DFT results

[r2SCAN] SrZnSbF in P4/nmm, #129, (102) face, top layer ZnF, then Sb: surface energy = 0.43 J/m²
[HSE06] hexagonal La2O3 in P-3m1, N on O's site next to Y on La's site (remark: the host may rearrange around N_O–Y_La(+2); the host may rearrange around N_O(+2)): binding energy (positive if they attract) (N_O(+2) + Y_La(0) → N_O–Y_La(+2)) = 0.40 eV
[HSE06] hexagonal GaN, gallium interstitial next to iron at the gallium position (Ga_i–Fe_Ga) (remark: Fe_Ga–Ga_i(+2) has rearranged away from the named sites): binding energy (positive if they attract) (Fermi level at mid-gap) = 2.81 eV
[r2SCAN] orthorhombic Ag2Se, (001) face, top layer Se, then Ag: outer atoms move out from slab middle (Se) = 0.34 Å
[r2SCAN] tilasite (CaMg(AsO4)F), (110) face, top layer O, then CaAsO: filled surface states above valence top = 1.05 eV, tensile surface stress averaged over directions = 1.9 N/m
[r2SCAN] AgZn3InS5 in P1, #1, (021) face, top layer AgZn3InS4, then S, from the bulk band edges: electron affinity = 4.33 eV
[DD-RSH-CAM] Zn4TeSe3 in P-43m, interstitial H: transition level above valence band (+1/-1) = 1.54 eV, transition level below conduction band (+1/-1) = 1.07 eV
[HSE06] zincite (ZnO), oxygen vacancy (V_O): transition level above valence band (+2/0) = 1.63 eV, transition level below conduction band (+2/0) = 0.90 eV